DFT results

crystal; symmetry; system; functional; result; expt.
HfBaO2S; P4/mmm; -; GW (G₀W₀@PBE); calculated smallest valence-to-conduction band gap at the same k-point 3.517 eV; -
MgGeSi2P4; I-4; -; GGA-PBE; "mass density 2.741 g/cm³; mean NN distance 2.340 Å; lattice constant a 5.897 Å; lattice parameter c 9.648 Å; average P-site bond length (2 nearest neighbors) 2.266 Å"; -
Janus SnSSe; P3m1; biaxially strained by -0.75% in the (0001) plane; PBE+D3(BJ); "lattice constant a 3.726 Å; lattice parameter c 5.951 Å; mass density 5.332 g/cm³; mean NN distance 2.635 Å; smallest first-neighbour distance of selenium 2.693 Å; maximum distance from Se to its first-shell neighbors 2.693 Å"; -
IrRuO4; P-42_1m; biaxially strained by -3% in the (110) plane; r2SCAN+rVV10; density of states within about 0.4 eV of the Fermi energy 0.444 states/eV per atom; -
WSeTe; -; sheet, -2% biaxial strain in its plane; CHGNet 0.3.0 (machine-learned potential); "E(ε) − E(0) 8.441 meV atom⁻¹; avg. in-plane σ2D (tension > 0) -1.990 N/m"; -
HgZn3Te4; P3m1; -; r2SCAN+D3(BJ); calculated electronic band gap 0.75 eV; -
Zn4CuRu; P6/mmm; -; PW91; calculated electronic band gap 0.00 eV; -
Ni3Zn3FeGe; P4mm; at the lattice parameters of FeCo3Ni3Ge; GGA-PBEsol; "mean NN distance 2.414 Å; average Zn-site bond length (12 nearest neighbors) 2.504 Å"; -
TaScSr2O6; P4/mmm; -; GGA-PBE; calculated smallest valence-to-conduction band gap at the same k-point 1.504 eV; -
MgMnSeTe; Pm; -; HSE; calculated electronic band gap 0.77 eV; -
NiPd; R-3m; -; GGA-PBE; "lattice constant a 2.697 Å; lattice parameter c 12.71 Å; mass density 10.28 g/cm³; mean NN distance 2.629 Å; smallest first-neighbour distance of palladium 2.629 Å; maximum distance from Pd to its first-shell neighbors 2.697 Å"; -
B2 indium(II) telluride; -; -; PBE+D3(BJ); bulk elastic modulus 44 GPa; bulk modulus = 90.2 GPa (8-coordinate, high-pressure phase)
Zr2HfN3; P-3m1; -; DFT-LDA; density of states within about 0.2 eV of the Fermi energy 0.301 states/eV per atom; -
PdNiMn2; P4/mmm; -; GGA-PBE; "mass density 8.570 g/cm³; mean NN distance 2.592 Å; lattice constant a 2.728 Å; lattice parameter c 7.157 Å; average Ni-site bond length (12 nearest neighbors) 2.610 Å"; -
LaBaNaTeO6; F-43m; -; r²SCAN; calculated electronic band gap 3.56 eV; -
sodium metathioborate; Pmc2_1; -; GGA-PBE; E_form -0.64 eV atom⁻¹; -